Calculated properties

Within the RPA on formation and cohesion (on PBEsol's orbitals), CuSrSb (space group P63/mmc, no. 194) is found to have a formation energy E_f at the RPA level of -0.83 eV per atom and a cohesive energy E_coh from ACFDT-RPA of 3.30 eV per atom.
titanite-type CaGe2O5 (space group C2/c, no. 15) was studied in GGA-PBE, where its magnetic moment per atom equals 0.00 μB per atom.
Within r2SCAN meta-GGA, B2 IrY (space group Pm-3m, no. 221) is found to have a magnetic moment per atom of 0.00 μB per atom.
Gd5CuSb3 (space group P63/mcm) was studied in GGA-PBE, where its ρ equals 8.46 g/cm^3, its energy relative to competing phases equals 16 meV/atom, its cohesive energy equals 4.20 eV per atom and its electronic DOS g(E_F) equals 1.13 per eV per atom.
CoAlO4H2 (space group P21/m, no. 11) was studied in r2SCAN+rVV10, where its formation energy per atom equals -1.90 eV per atom.
VMgLa2O6 (space group R-3, no. 148) was studied in r2SCAN+U, where its magnetic moment per atom equals 0.10 μB per atom.
Within r2SCAN meta-GGA, corrugated-layer lithium iron dioxide is found to have an average volume per atom of 8.9 Å^3/atom.
Within r2SCAN meta-GGA, NaCsF2 (space group Pna21, no. 33) is found to have a ρ of 3.48 g/cm^3 and a cohesive energy of 3.68 eV per atom.